At the r²SCAN+rVV10 with HSE06 band edges level, interstitial Mo in Ge4Se3S (P-1) (an ordered alloy) (remark: a lower state may be missing; unreliable, as a larger cell changes the relaxation energy greatly) shows a relaxation energy (electron capture at charge +2) of 0.37 eV. At the r2SCAN level, B on Mg's site in MgO (Fm-3m) (net spin 0 μB at charge +1 and 1 μB at charge 0) (remark: from an extrapolated curve; such values missed their lab check) shows a relaxation energy (charge 0, from the geometry of charge +1) of 1.79 eV and a Huang Rhys factor (charge 0, from the geometry of charge +1) of 23. According to r2SCAN, Pd at the In position in ZB InP (total magnetization (μB): 2 for q = -1, 1 for q = -2) (remark: the spin is unsure; one charge would lose its carrier to a band; such values missed their lab check) has a relaxation energy (charge -1, from the geometry of charge -2) of 0.16 eV, a Huang Rhys factor (charge -1, from the geometry of charge -2) of 12, an effective phonon energy (charge -1, along the -1/-2 configuration coordinate) of 11 meV, a relaxation energy (charge -2, from the geometry of charge -1) of 0.15 eV, a Huang Rhys factor (charge -2, from the geometry of charge -1) of 11 and an effective phonon energy (charge -2, along the -1/-2 configuration coordinate) of 11 meV. At the DD-r²SCAN level, a substitutional Co impurity in diamond (C) (total magnetization (μB): 0 for q = +1, 1 for q = 0) (remark: such values missed their lab check) shows a relaxation energy (charge +1, from the geometry of charge 0) of 0.27 eV, a Huang Rhys factor (charge +1, from the geometry of charge 0) of 5.6, an effective phonon energy (charge +1, along the +1/0 configuration coordinate) of 49 meV, a relaxation energy (charge 0, from the geometry of charge +1) of 0.26 eV, a Huang Rhys factor (charge 0, from the geometry of charge +1) of 5.2 and an effective phonon energy (charge 0, along the +1/0 configuration coordinate) of 50 meV. According to HISS, C at the O position paired with an O vacancy in alpha-Al2O3 (R-3c, #167) (net spin moment: 1 μB for charge -1, 0 μB for charge -2, metastable defect configuration for charge -1) (remark: such values missed their lab check) has a relaxation energy (charge -1, from the geometry of charge -2) of 1.41 eV, a Huang Rhys factor (charge -1, from the geometry of charge -2) of 22, an effective phonon energy (charge -1, along the -1/-2 configuration coordinate) of 54 meV, a relaxation energy (charge -2, from the geometry of charge -1) of 1.50 eV, a Huang Rhys factor (charge -2, from the geometry of charge -1) of 23 and an effective phonon energy (charge -2, along the -1/-2 configuration coordinate) of 58 meV. At the HSE06 level, C on O's site next to interstitial H in β-Ga2O3 (C2/m) (on the O site with 3 Ga neighbours at a mean 1.91 Å, net spin 0 μB at charge +1 and 1 μB at charge 0, in a metastable form at charge +1) (remark: a lower electronic state was found; one charge is never the lowest (negative U); such values missed their lab check) shows a relaxation energy (charge +1, from the geometry of charge 0) of 2.57 eV. At the DD-RSH-CAM level, Pd at the Al position in luzonite Ga0.75Al0.25As (ordered alloy) (remark: unreliable, as a larger cell changes the relaxation energy greatly) shows a relaxation energy (electron capture at charge 0) of 0.18 eV and a mean phonon energy (electron capture at charge 0) of 20 meV. According to r2SCAN, antisite Ga on the As sublattice in zinc-blende GaAs (total magnetization (μB): 3 for q = +1, 2 for q = 0) (remark: the spin is unsure; one charge would lose its carrier to a band; from an extrapolated curve; such values missed their lab check) has a relaxation energy (charge +1, from the geometry of charge 0) of 0.18 eV and a Huang Rhys factor (charge +1, from the geometry of charge 0) of 11.